Calculations on an Er_{Sc} center in Ba6Sc2Al4O15 (P2/c) (at the defect's most favorable μ limit) with r2SCAN with HSE06 band edges yield a ΔEf(q = 0) with the Fermi energy at the VBM of 0.13 eV.
With r2SCAN with HSE06 band edges, we obtain for a Mg_{Cu} center in Cu2CdSiSeS3 (Cm) (at the defect's most favorable μ limit) a ΔEf(q = +1) with the Fermi energy at the VBM of -0.23 eV, a ΔEf(q = 0) with the Fermi energy at the VBM of 1.83 eV and a ΔEf(q = -1) with the Fermi energy at the VBM of 4.42 eV.
With r2SCAN+rVV10 with HSE06 band edges, we obtain for Cd on Al's site in AgCdAlTe3 (Cm) (in the growth that favours it most) (remark: further charges may be stable) a ΔEf(q = -1) with the Fermi energy at the VBM of 0.51 eV.
With r2SCAN with HSE06 band edges, we obtain for Zn vacancy in Ba2ZnMoO6 (Fm-3m) (in the growth that favours it most) a ΔEf(q = +1) with the Fermi energy at the VBM of 1.80 eV and a ΔEf(q = -2) with the Fermi energy at the VBM of 5.22 eV.
With r2SCAN with HSE06 band edges, we obtain for La on Ba's site in BaSi2O2N2 (Pbcn) (in the growth that favours it most) (remark: further charges may be stable) a ΔEf(q = +1) with the Fermi energy at the VBM of -2.74 eV.
With r2SCAN+rVV10 with HSE06 band edges, we obtain for F on S's site in Rb2AgNbS4 (Fddd) (in the growth that favours it most) a ΔEf(q = +1) with the Fermi energy at the VBM of 0.13 eV, a ΔEf(q = 0) with the Fermi energy at the VBM of 1.90 eV and a ΔEf(q = -1) with the Fermi energy at the VBM of 4.56 eV.
Calculations on F on O's site in ZnO2 (Pa-3) (in equilibrium with the phases into which the crystal would decompose) with r2SCAN with HSE06 band edges (remark: further charges may be stable) yield a ΔEf(q = 0) with the Fermi energy at the VBM of 0.66 eV and a ΔEf(q = -1) with the Fermi energy at the VBM of 1.87 eV.
With r2SCAN+rVV10 with HSE06 band edges, we obtain for a F_{Se} center in antifluorite disodium selenide (at the defect's most favorable μ limit) a ΔEf(q = +1) with the Fermi energy at the VBM of -1.17 eV, a ΔEf(q = 0) with the Fermi energy at the VBM of 1.34 eV and a ΔEf(q = -1) with the Fermi energy at the VBM of 4.61 eV.